Calculated properties

[r²SCAN] TaNb4C5 [Amm2]: calculated energy gap = 0.00 eV
[r2SCAN+D3(BJ)] monoclinic ZrSSe [No. 11]: calculated energy gap = 0.86 eV [experimental value: ZrSSe (P-3m1): band gap 1.46 eV (single crystal, n-type, approximate)]
[HSE03] orthorhombic HfTiPb₂O₆ [No. 38]: calculated energy gap = 3.15 eV
[TPSS] Nb2AsP [Cm]: calculated energy gap = 0.00 eV
[GFN1-xTB (tight binding)] orthorhombic Ge₃Si₂C [No. 44], uniaxial strain ε = -1.5% along [001]: calculated energy gap = 0.00 eV
[LDA] HgMgSeTe [R3m], +2.25% shear strain between [11-20] and [0001]: calculated energy gap = 0.32 eV
[WC] tetragonal LaLiSb₂ [No. 129], (001) in-plane biaxial strain of -2.25%: calculated energy gap = 0.00 eV
[GW (G₀W₀@PBE)] CH [P-3m1]: calculated energy gap = 5.58 eV
[PBE] potassium nitrate phase IV [No. 62]: calculated energy gap = 2.92 eV
[r²SCAN] BiSbI6, sheet, +2% uniaxial strain along a shortest lattice vector, other dimensions held: calculated energy gap = 2.54 eV
[GLLB-SC] rhombohedral ordered In₀.₅Ga₁.₅O₃ [No. 146], under biaxial strain of +2.4% in the (0001) plane, other dimensions fixed: calculated energy gap = 3.61 eV [experimental value: In0.5Ga1.5O3 (alloy): band gap 4.55 eV (PLD film)]
[LDA] rhombohedral ordered AlP₀.₅As₀.₅ [No. 160], uniaxial strain ε = +3% along [0001]: calculated energy gap = 1.19 eV
[GW (G₀W₀@LDA)] ReO3-type tungsten(VI) oxide, (110) in-plane biaxial strain of -1%: calculated energy gap = 1.21 eV [experimental value: unstrained WO3 (monoclinic): band gap 2.6 eV (approximate value)]
[PBE] ZnO [F-43m]: calculated energy gap = 0.63 eV [experimental value: band gap 3.27 eV (zinc blende)]
[SCAN] hexagonal Pd₃Ir [No. 187], under an applied pressure of 4 GPa: calculated energy gap = 0.00 eV
[LDA] In2BAl3N6 [Cm]: calculated energy gap = 1.83 eV
[PBEsol] LaPt2GeSn [Pmm2], -1.5% uniaxial strain along [001]: calculated energy gap = 0.00 eV
[AM05] tetragonal SrSnO3 [I4/mcm], +2.25% uniaxial strain along [001]: calculated energy gap = 1.64 eV [experimental value: unstrained SrSnO3 (perovskite, Pnma): optical gap 4.06 eV]
[LDA] orthorhombic NbTiMo₂N₄ [No. 47]: calculated energy gap = 0.00 eV
[revPBE] 2H-silicon carbide [No. 186]: calculated energy gap = 2.40 eV [experimental value: band gap 3.2 eV (2H)]
[PBEsol0] rhombohedral ordered SnSe₀.₂₅Te₀.₇₅ [No. 166]: calculated energy gap = 0.24 eV
[PBEsol] GeBi2Te4, sheet: calculated energy gap = 0.92 eV
[PBE0@PBE] GeBiSbTe₄, two-dimensional crystal, in-plane strain: +1%, biaxial: calculated energy gap = 1.25 eV
[PBEsol] orthorhombic tridymite (SiO2) [C2221], +1.6% uniaxial strain along [100]: calculated energy gap = 5.47 eV [experimental value: unstrained SiO2 (hexagonal, P3121): band gap 8.9 eV (direct)]